crystal & symmetry & case & method & calculated E_gap [eV] & measured \\
\hline
Cs2AgBiCl6 double perovskite & Fm-3m & -3.6% biaxial strain in the (111) plane, other dimensions held & HSE06@PBE & 2.7 & unstrained Cs2AgBiCl6 (elpasolite (double perovskite), Fm-3m): band gap = 2.77 eV (powder, indirect) \\